TaNbMo2S8 (Pmm2)
functional: HSE12
N(E) within ~0.4 eV of EF: 0.258 states/eV per atom

Zr2InSn (P4/mmm)
functional: r2SCAN
N(E) within ~0.4 eV of EF: 0.503 states/eV per atom

Nb3Bi (Pm-3n), Ag substituting for Bi, 1 in 8
functional: r2SCAN
N(E) within ~0.4 eV of EF: 0.907 states/eV per atom

Ti2MnPt2CuAl2 (P-4m2)
functional: vdW-DF3-opt1
N(E) within ~0.4 eV of EF: 0.579 states/eV per atom

CaMg14Hf (P-6m2), Mg-site Sn (next to 2 Ca and 10 Mg), 1 of 28 replaced
functional: HSE06
N(E) within ~0.4 eV of EF: 0.433 states/eV per atom

Nb2CuSn (P4/mmm), neutral Sn vacancy, 32-atom cell
functional: r2SCAN
N(E) within ~0.4 eV of EF: 0.546 states/eV per atom

TiIr2In (I4/mmm)
functional: PBEsol
N(E) within ~0.4 eV of EF: 0.321 states/eV per atom
isotropic shear modulus μ (Hill approximation): 100.2 GPa
Young's modulus E in the Hill approximation: 262.9 GPa
C11: 320.7 GPa
C12: 178.8 GPa
C13: 188.1 GPa

Ba5SrLa2In8 (I4/mmm)
functional: HSE06
N(E) within ~0.4 eV of EF: 0.537 states/eV per atom

Mo2CoNi (P4/mmm), neutral Ni vacancy, 32-atom cell
functional: r2SCAN+rVV10
N(E) within ~0.4 eV of EF: 0.760 states/eV per atom
near-EF spin polarization: 10.51 %
total spin moment ms of the cell: 7.171 Bohr magnetons
largest local magnetic moment (spin contribution): 1.331 Bohr magnetons

shandite-type Pd3Tl2S2, neutral N interstitial, calculated in a cell of 28 atoms
functional: LAK
N(E) within ~0.4 eV of EF: 0.473 states/eV per atom

PtPd3In4 (R-3m), neutral Pd antisite on the In site (next to 7 Pd and 1 Pt), calculated in a cell of 32 atoms
functional: HSE06
N(E) within ~0.4 eV of EF: 0.290 states/eV per atom

CrAu6In (P4/mmm)
functional: AM05
remark: not the ground state
N(E) within ~0.4 eV of EF: 0.433 states/eV per atom
near-EF spin polarization: 7.25 %
largest local magnetic moment (spin contribution): 3.701 Bohr magnetons